Computed values

Pd9PtGa2 in P4/mmm, no. 123 by r²SCAN => Vzz(Ga) -0.48 ×10²¹ V/m², ηQ(Ga) 0.00, size of the Ga NMR quadrupolar coupling CQ 1.99 MHz, highest Ga NQR frequency 0.996 MHz
BaH2SiP4O14 in P-1, no. 2 by r²SCAN => Vzz(Ba) 15.5 ×10²¹ V/m², ηQ(Ba) 0.56, size of the Ba NMR quadrupolar coupling CQ 88.4 MHz, highest Ba NQR frequency 46.5 MHz, Vzz(H) 2.35 ×10²¹ V/m², ηQ(H) 0.11
YbZn13 in Fm-3c, no. 226 by r²SCAN => Vzz(Yb) 0.00 ×10²¹ V/m²
AgCrIrO6 in P-31c, no. 163 by r²SCAN => Vzz(O) -6.84 ×10²¹ V/m², ηQ(O) 0.96, size of the O NMR quadrupolar coupling CQ 4.24 MHz, highest O NQR frequency 1.13 MHz
KAuF4 in I4/mcm, no. 140 by r²SCAN => Vzz(K) 0.166 ×10²¹ V/m², ηQ(K) 0.00, size of the K NMR quadrupolar coupling CQ 0.242 MHz, highest K NQR frequency 0.121 MHz, Vzz(F) 22.2 ×10²¹ V/m², ηQ(F) 0.04
TlCdTeCl in P3m1, no. 156 by r2SCAN+rVV10 => Vzz(Cl) 7.21 ×10²¹ V/m², ηQ(Cl) 0.00, size of the Cl NMR quadrupolar coupling CQ 14.2 MHz, highest Cl NQR frequency 7.12 MHz
SrPdPtGa2 in P4/nmm, no. 129 by r²SCAN => Vzz(Sr) 0.69 ×10²¹ V/m², ηQ(Sr) 0.00, size of the Sr NMR quadrupolar coupling CQ 5.07 MHz, highest Sr NQR frequency 0.845 MHz, Vzz(Pd) -3.25 ×10²¹ V/m², ηQ(Pd) 0.00
Au6Zn3Ga in P21/m, no. 11 by r²SCAN => Vzz(Ga) 6.70 ×10²¹ V/m², ηQ(Ga) 0.84, size of the Ga NMR quadrupolar coupling CQ 27.7 MHz, highest Ga NQR frequency 15.4 MHz
FrKTe4 in P4/mmm by r2SCAN+rVV10 => Vzz(Te) -70.5 ×10²¹ V/m², ηQ(Te) 0.01
Ca2NiPaO6 in C2/m, no. 12 by r2SCAN+U => Vzz(Ca) -1.97 ×10²¹ V/m², ηQ(Ca) 0.51, size of the Ca NMR quadrupolar coupling CQ 1.94 MHz, highest Ca NQR frequency 0.405 MHz, Vzz(Ni) -0.22 ×10²¹ V/m², ηQ(Ni) 0.54
Hf3GeCN in P-3m1, no. 164 by r²SCAN => Vzz(Ge) -18.6 ×10²¹ V/m², ηQ(Ge) 0.00, size of the Ge NMR quadrupolar coupling CQ 88.2 MHz, highest Ge NQR frequency 14.7 MHz, Vzz(C) 0.46 ×10²¹ V/m², ηQ(C) 0.00
SrCaCrNbO6 in Pc, no. 7 by r2SCAN+U => Vzz(Sr) -3.86 ×10²¹ V/m², ηQ(Sr) 0.72, size of the Sr NMR quadrupolar coupling CQ 28.5 MHz, highest Sr NQR frequency 4.54 MHz, Vzz(Ca) -1.79 ×10²¹ V/m², ηQ(Ca) 0.46
CaLa3Pd8 in R3m, no. 160 by r²SCAN => Vzz(Ca) -0.18 ×10²¹ V/m², ηQ(Ca) 0.00, size of the Ca NMR quadrupolar coupling CQ 0.180 MHz, highest Ca NQR frequency 0.039 MHz
Pd14AuTe in Amm2, no. 38 by r²SCAN => Vzz(Te) 10.1 ×10²¹ V/m², ηQ(Te) 0.14
SrSnS3 in Pnma by r²SCAN => Vzz(Sr) -3.00 ×10²¹ V/m², ηQ(Sr) 0.45, size of the Sr NMR quadrupolar coupling CQ 22.1 MHz, highest Sr NQR frequency 3.63 MHz, Vzz(Sn) -6.99 ×10²¹ V/m², ηQ(Sn) 0.60
K3BeCl5 in I4/mcm, no. 140 by r2SCAN+rVV10 => Vzz(Be) -0.031 ×10²¹ V/m², ηQ(Be) 0.00, size of the Be NMR quadrupolar coupling CQ 0.040 MHz, highest Be NQR frequency 0.020 MHz
MgPd8In2 in C2/m by r²SCAN => Vzz(Mg) -0.33 ×10²¹ V/m², ηQ(Mg) 0.56, size of the Mg NMR quadrupolar coupling CQ 1.61 MHz, highest Mg NQR frequency 0.457 MHz, Vzz(In) -4.70 ×10²¹ V/m², ηQ(In) 0.41
CuGaICl3 in P1, no. 1 by r2SCAN+rVV10 => Vzz(Cu) 0.90 ×10²¹ V/m², ηQ(Cu) 0.89, size of the Cu NMR quadrupolar coupling CQ 4.81 MHz, highest Cu NQR frequency 2.70 MHz, Vzz(Ga) -0.90 ×10²¹ V/m², ηQ(Ga) 0.45
NaPbAlF6 in P-31c, no. 163 by r²SCAN => Vzz(Na) 0.88 ×10²¹ V/m², ηQ(Na) 0.00, size of the Na NMR quadrupolar coupling CQ 2.22 MHz, highest Na NQR frequency 1.11 MHz, Vzz(Pb) -1.52 ×10²¹ V/m², ηQ(Pb) 0.00
Nb3VS6 in P6322, no. 182 by r²SCAN => Vzz(V) 1.88 ×10²¹ V/m², ηQ(V) 0.00, size of the V NMR quadrupolar coupling CQ 2.36 MHz, highest V NQR frequency 0.506 MHz, Vzz(S) 2.42 ×10²¹ V/m², ηQ(S) 0.12
Li2MnUSe4 in P2/m, no. 10 by r²SCAN => Vzz(Mn) 0.69 ×10²¹ V/m², ηQ(Mn) 0.81, size of the Mn NMR quadrupolar coupling CQ 5.49 MHz, highest Mn NQR frequency 1.50 MHz
Ba2GdFeO6 in Fm-3m by r2SCAN+U => Vzz(Ba) -0.02 ×10²¹ V/m², ηQ(Ba) 0.00, size of the Ba NMR quadrupolar coupling CQ 0.115 MHz, highest Ba NQR frequency 0.057 MHz, Vzz(Gd) 0.32 ×10²¹ V/m², ηQ(Gd) 0.00
K2Fe(SO4)2·6H2O in P21/c by r2SCAN+U => Vzz(S) -0.78 ×10²¹ V/m², ηQ(S) 0.29, size of the S NMR quadrupolar coupling CQ 1.31 MHz, highest S NQR frequency 0.666 MHz
Tl4OTe in P21/m, no. 11 by r2SCAN+rVV10 => Vzz(O) -0.58 ×10²¹ V/m², ηQ(O) 0.87, size of the O NMR quadrupolar coupling CQ 0.356 MHz, highest O NQR frequency 0.096 MHz, Vzz(Te) -6.06 ×10²¹ V/m², ηQ(Te) 0.57